DFT results

1. BaAl<sub>2</sub>(P<sub>2</sub>O<sub>7</sub>)<sub>2</sub> (#2), free carriers (electrons): HSE06 + spin-orbit coupling largest ratio of power factor to scattering time at 300 K 3.2 ×10¹⁰ W/(m K² s), largest ratio of power factor to scattering time at 600 K 8.0 ×10¹⁰ W/(m K² s), largest ratio of power factor to scattering time at 900 K 12 ×10¹⁰ W/(m K² s)
2. K<sub>2</sub>VAs<sub>2</sub> (#72), 300 K: r2SCAN+rVV10 lattice thermal conductivity κ<sub>L</sub> in the a direction 1.2 W/mK, phonon thermal conductivity along b 0.99 W/mK, c-axis lattice thermal conductivity 4.3 W/mK
3. Rb<sub>2</sub>NaMnF<sub>6</sub> (#139): r2SCAN+U and HSE06 static dielectric constant κ 6.0
4. ErScS<sub>3</sub> (#62): r²SCAN powder SHG coefficient 0.00 pm/V, maximum SHG coefficient d for parallel pump and harmonic polarizations 0.00 pm/V
5. BaHBr (P4/nmm), electrons: r2SCAN + spin-orbit coupling largest ratio of power factor to scattering time at 300 K 3.2 ×10¹⁰ W/(m K² s), largest ratio of power factor to scattering time at 600 K 8.9 ×10¹⁰ W/(m K² s), largest ratio of power factor to scattering time at 900 K 16 ×10¹⁰ W/(m K² s)
6. L12 FeNi3 (Pm-3m), at 600 K: r²SCAN size of cubic forces relative to harmonic forces in per cent for classical thermal motion 21, four-phonon share of heat-carrying phonon scattering in per cent 25, wave-like tunneling share of κ<sub>L</sub> in percent 2
7. manganese(III) arsenate (#14): r2SCAN+U Mn a-axis RMS displacement at 298 K 0.088 Å, root-mean-square displacement of manganese atoms along b at 298 K 0.079 Å, 298 K rms displacement ⟨u_c²⟩^(1/2) of manganese atoms 0.069 Å, As a-axis RMS displacement at 298 K 0.066 Å, root-mean-square displacement of arsenic atoms along b at 298 K 0.064 Å, 298 K rms displacement ⟨u_c²⟩^(1/2) of arsenic atoms 0.070 Å
8. ZnGa<sub>2</sub>SeS<sub>3</sub> (#1): r²SCAN electron Fröhlich coupling constant 0.555, polaron binding energy for electrons 21 meV, electron polaron effective mass 0.25 m_0, hole Fröhlich parameter α<sub>h</sub> 1.12, polaron binding energy E<sub>p</sub> (holes) 42 meV, mean longitudinal optical phonon energy 37 meV
9. AgCu2PSe4 (I-42m): r2SCAN + spin-orbit coupling (remark: The undoped crystal's own electrons and holes change the coefficient by 10 μV/K or more up to 10¹⁸ per cm³ at 600 K and up to 10¹⁹ at 900 K, and the second set's often at heavier doping and lower temperature too. Those values, of which some even have their sign reversed, hang on the gap, and on giving electrons and holes the same relaxation time. r2SCAN usually makes a gap too narrow. HSE06 gives these bands a gap of 1.22 eV) intrinsic thermopower at 300 K -546 μV K⁻¹, intrinsic thermopower at 600 K -270 μV K⁻¹, intrinsic thermopower at 900 K -159 μV K⁻¹
10. sodium hexafluoroantimonate (#225), p-type conduction: HSE06 + spin-orbit coupling (remark: The holes are so heavy that they may hop rather than move in bands, which the calculation assumes) largest ratio of power factor to scattering time at 300 K 21 ×10¹⁰ W/(m K² s), largest ratio of power factor to scattering time at 600 K 21 ×10¹⁰ W/(m K² s), largest ratio of power factor to scattering time at 900 K 18 ×10¹⁰ W/(m K² s)
11. ZnAlPS (#160), free carriers (electrons): r2SCAN + spin-orbit coupling largest ratio of power factor to scattering time at 300 K 10 ×10¹⁰ W/(m K² s), largest ratio of power factor to scattering time at 600 K 29 ×10¹⁰ W/(m K² s), largest ratio of power factor to scattering time at 900 K 56 ×10¹⁰ W/(m K² s)
12. Gd2GeO5 (P21/c): r²SCAN average on-site IFC (Gd) 213 N/m, average on-site IFC (Ge) 587 N/m, average on-site IFC (O) 215 N/m